Simulation summary

WMo3S4Se4 in Pm, +2% biaxial strain in the (001) plane by DFT-PBE -> calculated band gap 0.4 eV